First-principles data

r²SCAN with HSE06 band edges run on InGa7As8 (indium gallium arsenide) (space group F-43m), substitutional tin on the indium site (Sn_{In}) (remark: further charges may be stable) finished: (+/0) donor level below the conduction band = 0.00 eV